DFT results

| formula | space group | theory | result |
|---|---|---|---|
| Fe2Ga9 | I4/mmm, No. 139 | DFT-r2SCAN | spin polarisation of a current along its best direction 24 %; largest altermagnetic splitting 0.67 eV; mean altermagnetic splitting 0.125 eV; lead of the best altermagnetic order over the best other 26.5 meV per magnetic atom |
| La2CrVO6 | C2/m, No. 12 | r2SCAN+U | formation energy -3.2 eV/atom |